Simulation summary

Within HSE06, the (110) facet of WAgCu (I4mm, tetragonal) (13.5 Å thin film) is found to have a workfunction of 4.3 eV. Within GAM, a (100) surface slab of Zr$_2$Ge (about 8 Å thick, with silicon in place of the outermost germanium) is found to have a workfunction of 3.4 eV. Within BEEF-vdW, a (100) surface slab of RhPd$_4$Ni$_4$ (thickness: approx. 8 Å, indexing: ordered cell, substitution: Pt for outermost Ni) is found to have a workfunction of 5.4 eV. Within GAM, the (11-20) facet of beta-Nb$_2$C (8.1 Å thin film) is found to have a workfunction of 3.3 eV. Within r2SCAN, the (11-20) facet of Hf$_4$AuGaN$_2$ (P-6m2, hexagonal) (4.8 Å thin film) is found to have a workfunction of 3.6 eV. Within EV93, the (101) facet of BaRuPF (P4/nmm, tetragonal) (11.2 Å thin film) is found to have a workfunction of 3.1 eV. A (0001) surface slab of Mg$_2$CuAl (thickness: approx. 13 Å, indexing: ordered cell, substitution: Cd for outermost Mg) was studied in HLE17, where its workfunction equals 4.1 eV. Within r2SCAN, the (11-20) facet of MgYPd$_4$Sn$_2$ (R-3m, rhombohedral) (4.6 Å thin film) is found to have a workfunction of 3.6 eV. The (10-10) surface of V2GaC (P63/mmc) (5.0 Å film) was studied in HSE06, where its workfunction equals 4.5 eV. Within PBEsol, the (11-20) facet of BaCuBi (P-6m2, hexagonal) (11.6 Å thin film) (remark: doubtful) is found to have a workfunction of 3.3 eV. A (101) surface slab of Hf$_3$Ru$_2$Pd (t$_{film}$ ≈ 12 Å, surface ∥ parent {310}_cubic, outermost Ru → Os) was studied in r2SCAN, where its workfunction equals 3.7 eV. The (100) surface of TiNiAs (Pnma) (12.3 Å film) was studied in r2SCAN, where its workfunction equals 3.2 eV.